Q: What does r²SCAN+rVV10 give for polar Pca2₁ HfO₂ with cation-site La and anion-site H fractions of 3.12% and 1.56% respectively (at zero stress, one Hf₃₁LaO₆₃H SQS realization, spatially uniform switching, roles of polar and spacer layers exchanged) (remark: this method missed its lab check; another path to the same state is lower; real films switch at far lower fields)?
A: The theoretical intrinsic coercivity from the steepest slope of the polarization-reversal path, forward is 16.7 MV/cm and the intrinsic coercive field for backward switching, from the steepest slope of the energy path is 14.8 MV/cm.

Q: What does r2SCAN give for vacancy-compensated Mg-doped Pca2₁ ZrO₂, Mg on 6.25% of cation sites and vacancies on 3.12% of O sites (0% biaxially strained (111) film, disorder represented by a single Zr₃₀Mg₂O₆₂ SQS, concerted polarization flip, polar and spacer layers exchanging roles) (remark: the same calculation in r2SCAN+rVV10 missed its lab check; real films switch at far lower fields)?
A: The theoretical intrinsic coercivity from the steepest slope of the polarization-reversal path, forward is 5.0 MV/cm and the intrinsic coercive field for backward switching, from the steepest slope of the energy path is 2.2 MV/cm.

Task: estimate the LDA result for ferroelectric orthorhombic (Pca2_1) HfO₂ with 1.56% uncompensated oxygen vacancies (per O site) (biaxially strained (0%) (001) film, Hf₃₂O₆₃ cell, single-domain polarization reversal passing through the tetragonal phase) (remark: the same calculation in r2SCAN+rVV10 missed its lab check; real films switch at far lower fields).
Answer: theoretical intrinsic coercivity from the steepest slope of the polarization-reversal path, forward 18.9 MV/cm and intrinsic coercive field for backward switching, from the steepest slope of the energy path 18.8 MV/cm

Q: What does LDA give for ZrO₂:(Ba,Ta) in the polar Pca2₁ phase, on 6.25% and 12.5% of cation sites respectively (at zero stress, one Zr₂₆Ta₄Ba₂O₆₄ SQS realization, spatially uniform switching, roles of polar and spacer layers exchanged) (remark: the same calculation in r2SCAN+rVV10 missed its lab check; real films switch at far lower fields)?
A: The theoretical intrinsic coercivity from the steepest slope of the polarization-reversal path, forward is 11.6 MV/cm and the intrinsic coercive field for backward switching, from the steepest slope of the energy path is 8.7 MV/cm.

Task: estimate the r²SCAN+rVV10 result for HfO₂:(Mg,Mo) in the polar Pca2₁ phase, on 6.25% and 6.25% of cation sites respectively (no applied stress, one quasirandom Hf₂₈Mg₂Mo₂O₆₄ supercell, single-domain homogeneous reversal by way of the T phase (P4_2/nmc)) (remark: this method missed its lab check; the tetragonal structure is distorted; real films switch at far lower fields).
Answer: theoretical intrinsic coercivity from the steepest slope of the polarization-reversal path, forward 13.5 MV/cm and intrinsic coercive field for backward switching, from the steepest slope of the energy path 13.9 MV/cm

Q: What does r2SCAN give for Si-substituted wurtzite Al₀.₇₅Sc₀.₂₅N (cation-site fraction 6.25%) with compensating cation vacancies (cation-site fraction 2.08%) (ε = -3% (biaxial), (0001) film, Al₃₂Sc₁₂Si₃N₄₈ SQS supercell, collective wurtzite-to-wurtzite inversion via the layered-hexagonal geometry) (remark: the same calculation in r2SCAN+rVV10 missed its lab check; real films switch at far lower fields)?
A: The theoretical intrinsic coercivity from the steepest slope of the polarization-reversal path, forward is 40.0 MV/cm and the intrinsic coercive field for backward switching, from the steepest slope of the energy path is 40.5 MV/cm.

Task: estimate the PBEsol result for In-substituted wurtzite ZnO (cation-site fraction 12.5%) with compensating cation vacancies (cation-site fraction 6.25%) (cell relaxed to zero stress, single Zn₃₉In₆O₄₈ SQS, all units switched together via the layered hexagonal phase) (remark: the same calculation in r2SCAN+rVV10 missed its lab check; real films switch at far lower fields).
Answer: theoretical intrinsic coercivity from the steepest slope of the polarization-reversal path, forward 11.9 MV/cm and intrinsic coercive field for backward switching, from the steepest slope of the energy path 8.1 MV/cm

Q: What does LDA give for vacancy-compensated Er-doped Pca2₁ HfO₂, Er on 6.25% of cation sites and vacancies on 1.56% of O sites (+2% biaxially strained (001) film, disorder represented by a single Hf₃₀Er₂O₆₃ SQS, concerted polarization flip, polar and spacer layers exchanging roles) (remark: the same calculation in r2SCAN+rVV10 missed its lab check; probably an upper bound; real films switch at far lower fields)?
A: The theoretical intrinsic coercivity from the steepest slope of the polarization-reversal path, forward is 34.1 MV/cm and the intrinsic coercive field for backward switching, from the steepest slope of the energy path is 38.1 MV/cm.

Q: What does r2SCAN give for wurtzite Al0.67Sc0.33N with Hf on 2.08% of the cation sites and C on 2.08% of the anion sites (stress-free, one quasi-random Al31Sc16HfCN47 cell, uniform polarization reversal through the layered hexagonal structure) (remark: the same calculation in r2SCAN+rVV10 missed its lab check; real films switch at far lower fields)?
A: The theoretical intrinsic coercivity from the steepest slope of the polarization-reversal path, forward is 13.0 MV/cm and the intrinsic coercive field for backward switching, from the steepest slope of the energy path is 12.1 MV/cm.

Q: What does PBEsol give for vacancy-compensated Gd-doped Pca2₁ HfO₂, Gd on 6.25% of cation sites and vacancies on 1.56% of O sites (-2% biaxially strained (001) film, disorder represented by a single Hf₃₀Gd₂O₆₃ SQS, concerted polarization flip along the tetragonal pathway) (remark: the same calculation in r2SCAN+rVV10 missed its lab check; real films switch at far lower fields)?
A: The theoretical intrinsic coercivity from the steepest slope of the polarization-reversal path, forward is 15.4 MV/cm and the intrinsic coercive field for backward switching, from the steepest slope of the energy path is 9.3 MV/cm.

Q: What does r2SCAN give for ZrO₂:(Mg,Nb) in the polar Pca2₁ phase, on 3.12% and 6.25% of cation sites respectively (no applied stress, one quasirandom Zr₂₉Nb₂MgO₆₄ supercell, single-domain homogeneous reversal by way of the T phase (P4_2/nmc)) (remark: the same calculation in r2SCAN+rVV10 missed its lab check; real films switch at far lower fields)?
A: The theoretical intrinsic coercivity from the steepest slope of the polarization-reversal path, forward is 8.3 MV/cm and the intrinsic coercive field for backward switching, from the steepest slope of the energy path is 8.7 MV/cm.

Task: estimate the r2SCAN result for wurtzite-type AlN doped with titanium on 2.08% of the cation sites and carbon on 2.08% of the anion sites (cell relaxed to zero stress, single Al₄₇TiCN₄₇ SQS, all units switched together via the layered hexagonal phase) (remark: the same calculation in r2SCAN+rVV10 missed its lab check; real films switch at far lower fields).
Answer: theoretical intrinsic coercivity from the steepest slope of the polarization-reversal path, forward 31.2 MV/cm and intrinsic coercive field for backward switching, from the steepest slope of the energy path 29.6 MV/cm

Q: What does r2SCAN give for polar orthorhombic (Pca21) ZrO2 with Mg on 3.12% of the cation sites and Mo on 3.12% of the cation sites (stress-free, one quasi-random Zr30MgMoO64 cell, uniform polarization reversal with the polar and spacer layers swapping roles) (remark: the same calculation in r2SCAN+rVV10 missed its lab check; another path to the same state is lower; real films switch at far lower fields)?
A: The theoretical intrinsic coercivity from the steepest slope of the polarization-reversal path, forward is 9.4 MV/cm and the intrinsic coercive field for backward switching, from the steepest slope of the energy path is 10.0 MV/cm.

Q: What does r²SCAN+rVV10 give for Hf₀.₅Zr₀.₅O₂ in the polar orthorhombic Pca2_1 phase (uniform cation-plane-crossing switching path through Pbcm (oxygen crosses), (011) film, ε_biax = +1%, one quasirandom Hf₁₆Zr₁₆O₆₄ cell) (remark: this method missed its lab check; real films switch at far lower fields)?
A: The theoretical intrinsic coercivity from the steepest slope of the polarization-reversal path, forward is 15.3 MV/cm and the intrinsic coercive field for backward switching, from the steepest slope of the energy path is 15.5 MV/cm.

Q: What does r²SCAN+rVV10 give for (Mg, Zr)-codoped w-AlN with Mg on 16.7% and Zr on 16.7% of cation sites (ε = -2% (biaxial), (0001) film, Al₃₂Mg₈Zr₈N₄₈ SQS supercell, collective wurtzite-to-wurtzite inversion via the layered-hexagonal geometry) (remark: this method missed its lab check; real films switch at far lower fields)?
A: The theoretical intrinsic coercivity from the steepest slope of the polarization-reversal path, forward is 32.7 MV/cm and the intrinsic coercive field for backward switching, from the steepest slope of the energy path is 32.1 MV/cm.

Task: estimate the r²SCAN+rVV10 result for vacancy-compensated La-doped Pca2₁ Hf₀.₇₅Zr₀.₂₅O₂, La on 6.25% of cation sites and vacancies on 1.56% of O sites (at zero stress, one Hf₂₃Zr₇La₂O₆₃ SQS realization, spatially uniform switching, roles of polar and spacer layers exchanged) (remark: this method missed its lab check; real films switch at far lower fields).
Answer: theoretical intrinsic coercivity from the steepest slope of the polarization-reversal path, forward 12.3 MV/cm and intrinsic coercive field for backward switching, from the steepest slope of the energy path 6.3 MV/cm

Task: estimate the LDA result for polar orthorhombic (Pca21) HfO2 with Sc on 12.5% of the cation sites and compensating vacancies on 3.12% of the O sites ((001) film at -2% biaxial strain, one quasi-random Hf28Sc4O62 cell, uniform polarization reversal with oxygen crossing the cation planes, through Pbcm) (remark: the same calculation in r2SCAN+rVV10 missed its lab check; includes an atom's hop to another site; real films switch at far lower fields).
Answer: theoretical intrinsic coercivity from the steepest slope of the polarization-reversal path, forward 18.3 MV/cm and intrinsic coercive field for backward switching, from the steepest slope of the energy path 18.7 MV/cm

Q: What does r2SCAN give for (Ca, Ti)-codoped w-AlN with Ca on 16.7% and Ti on 16.7% of cation sites (ε = -2% (biaxial), (0001) film, Al₃₂Ca₈Ti₈N₄₈ SQS supercell, collective wurtzite-to-wurtzite inversion via the layered-hexagonal geometry) (remark: the same calculation in r2SCAN+rVV10 missed its lab check; real films switch at far lower fields)?
A: The theoretical intrinsic coercivity from the steepest slope of the polarization-reversal path, forward is 40.4 MV/cm and the intrinsic coercive field for backward switching, from the steepest slope of the energy path is 40.0 MV/cm.

Q: What does r2SCAN give for (Ca, Hf)-codoped w-GaN with Ca on 8.33% and Hf on 8.33% of cation sites (ε = -2% (biaxial), (0001) film, Ga₄₀Ca₄Hf₄N₄₈ SQS supercell, collective wurtzite-to-wurtzite inversion via the layered-hexagonal geometry) (remark: the same calculation in r2SCAN+rVV10 missed its lab check; real films switch at far lower fields)?
A: The theoretical intrinsic coercivity from the steepest slope of the polarization-reversal path, forward is 43.3 MV/cm and the intrinsic coercive field for backward switching, from the steepest slope of the energy path is 41.0 MV/cm.

Q: What does r²SCAN+rVV10 give for polar orthorhombic (Pca21) Hf0.5Zr0.5O2 with Y on 3.12% of the cation sites and H on 1.56% of the anion sites (stress-free, one quasi-random Zr16Hf15YO63H cell, uniform polarization reversal through the tetragonal structure) (remark: this method missed its lab check; real films switch at far lower fields)?
A: The theoretical intrinsic coercivity from the steepest slope of the polarization-reversal path, forward is 12.7 MV/cm and the intrinsic coercive field for backward switching, from the steepest slope of the energy path is 12.8 MV/cm.

Q: What does r2SCAN give for wurtzite ZnO with Ca on 8.33% of the cation sites ((0001) film at +1% biaxial strain, one quasi-random Zn44Ca4O48 cell, uniform polarization reversal through the layered hexagonal structure) (remark: the same calculation in r2SCAN+rVV10 missed its lab check; real films switch at far lower fields)?
A: The theoretical intrinsic coercivity from the steepest slope of the polarization-reversal path, forward is 21.4 MV/cm and the intrinsic coercive field for backward switching, from the steepest slope of the energy path is 21.4 MV/cm.

Q: What does r2SCAN give for ZrO₂:(Sr,Nb) in the polar Pca2₁ phase, on 3.12% and 6.25% of cation sites respectively (at zero stress, one Zr₂₉Nb₂SrO₆₄ SQS realization, spatially uniform switching, roles of polar and spacer layers exchanged) (remark: the same calculation in r2SCAN+rVV10 missed its lab check; real films switch at far lower fields)?
A: The theoretical intrinsic coercivity from the steepest slope of the polarization-reversal path, forward is 8.3 MV/cm and the intrinsic coercive field for backward switching, from the steepest slope of the energy path is 7.7 MV/cm.

Q: What does r2SCAN give for vacancy-compensated Ba-doped Pca2₁ Hf₀.₅Zr₀.₅O₂, Ba on 3.12% of cation sites and vacancies on 1.56% of O sites (-3% biaxially strained (001) film, disorder represented by a single Zr₁₆Hf₁₅BaO₆₃ SQS, concerted polarization flip, polar and spacer layers exchanging roles) (remark: the same calculation in r2SCAN+rVV10 missed its lab check; real films switch at far lower fields)?
A: The theoretical intrinsic coercivity from the steepest slope of the polarization-reversal path, forward is 14.7 MV/cm and the intrinsic coercive field for backward switching, from the steepest slope of the energy path is 10.9 MV/cm.

Q: What does PBEsol give for (Mg, Ti)-codoped w-AlN with Mg on 16.7% and Ti on 16.7% of cation sites (ε = -3% (biaxial), (0001) film, Al₃₂Mg₈Ti₈N₄₈ SQS supercell, collective wurtzite-to-wurtzite inversion via the layered-hexagonal geometry) (remark: the same calculation in r2SCAN+rVV10 missed its lab check; real films switch at far lower fields)?
A: The theoretical intrinsic coercivity from the steepest slope of the polarization-reversal path, forward is 38.1 MV/cm and the intrinsic coercive field for backward switching, from the steepest slope of the energy path is 36.8 MV/cm.

Q: What does LDA give for vacancy-compensated Lu-doped Pca2₁ ZrO₂, Lu on 6.25% of cation sites and vacancies on 1.56% of O sites (-2% biaxially strained (111) film, disorder represented by a single Zr₃₀Lu₂O₆₃ SQS, concerted polarization flip, polar and spacer layers exchanging roles) (remark: the same calculation in r2SCAN+rVV10 missed its lab check; real films switch at far lower fields)?
A: The theoretical intrinsic coercivity from the steepest slope of the polarization-reversal path, forward is 11.4 MV/cm and the intrinsic coercive field for backward switching, from the steepest slope of the energy path is 8.9 MV/cm.

Q: What does LDA give for wurtzite ZnO with Li on 8.33% of the cation sites and Sc on 8.33% of the cation sites (stress-free, one quasi-random Zn40Li4Sc4O48 cell, uniform polarization reversal through the layered hexagonal structure) (remark: the same calculation in r2SCAN+rVV10 missed its lab check; real films switch at far lower fields)?
A: The theoretical intrinsic coercivity from the steepest slope of the polarization-reversal path, forward is 10.8 MV/cm and the intrinsic coercive field for backward switching, from the steepest slope of the energy path is 9.8 MV/cm.

Task: estimate the r²SCAN+rVV10 result for polar o-phase ZrO₂ (Pca21, No. 29) with anion-site fractions of 1.56% N and 1.56% Cl (shift-across path via Pbcm (O crosses the cation planes), homogeneous reversal, Zr₃₂O₆₂NCl cell, zero stress) (remark: this method missed its lab check; real films switch at far lower fields).
Answer: theoretical intrinsic coercivity from the steepest slope of the polarization-reversal path, forward 12.8 MV/cm and intrinsic coercive field for backward switching, from the steepest slope of the energy path 12.6 MV/cm

Task: estimate the LDA result for wurtzite AlN with Si on 6.25% of the cation sites and compensating vacancies on 2.08% of the cation sites ((0001) film at 0% biaxial strain, one quasi-random Al44Si3N48 cell, uniform polarization reversal through the layered hexagonal structure) (remark: the same calculation in r2SCAN+rVV10 missed its lab check; real films switch at far lower fields).
Answer: theoretical intrinsic coercivity from the steepest slope of the polarization-reversal path, forward 35.1 MV/cm and intrinsic coercive field for backward switching, from the steepest slope of the energy path 35.0 MV/cm

Q: What does LDA give for wurtzite Al0.75Sc0.25N with Ca on 4.17% of the cation sites and O on 4.17% of the anion sites (stress-free, one quasi-random Al34Sc12Ca2N46O2 cell, uniform polarization reversal through the layered hexagonal structure) (remark: the same calculation in r2SCAN+rVV10 missed its lab check; real films switch at far lower fields)?
A: The theoretical intrinsic coercivity from the steepest slope of the polarization-reversal path, forward is 12.0 MV/cm and the intrinsic coercive field for backward switching, from the steepest slope of the energy path is 11.6 MV/cm.

Q: What does LDA give for wurtzite GaN with Ca on 16.7% of the cation sites and Nb on 8.33% of the cation sites (stress-free, one quasi-random Ga36Ca8Nb4N48 cell, uniform polarization reversal through the layered hexagonal structure) (remark: the same calculation in r2SCAN+rVV10 missed its lab check; real films switch at far lower fields)?
A: The theoretical intrinsic coercivity from the steepest slope of the polarization-reversal path, forward is 30.8 MV/cm and the intrinsic coercive field for backward switching, from the steepest slope of the energy path is 27.7 MV/cm.

Task: estimate the r2SCAN result for vacancy-compensated Be-doped Pca2₁ HfO₂, Be on 3.12% of cation sites and vacancies on 1.56% of O sites (uniform cation-plane-crossing switching path through Pbcm (oxygen crosses), (111) film, ε_biax = -2%, one quasirandom Hf₃₁BeO₆₃ cell) (remark: the same calculation in r2SCAN+rVV10 missed its lab check; real films switch at far lower fields).
Answer: theoretical intrinsic coercivity from the steepest slope of the polarization-reversal path, forward 23.9 MV/cm and intrinsic coercive field for backward switching, from the steepest slope of the energy path 18.2 MV/cm

Q: What does r²SCAN+rVV10 give for vacancy-compensated Sr-doped Pca2₁ Hf₀.₂₅Zr₀.₇₅O₂, Sr on 6.25% of cation sites and vacancies on 3.12% of O sites (fully relaxed, one Zr₂₃Hf₇Sr₂O₆₂ SQS, uniform shift-across (SA) switching path through Pbcm, O passing through the cation planes) (remark: this method missed its lab check; real films switch at far lower fields)?
A: The theoretical intrinsic coercivity from the steepest slope of the polarization-reversal path, forward is 16.2 MV/cm and the intrinsic coercive field for backward switching, from the steepest slope of the energy path is 16.2 MV/cm.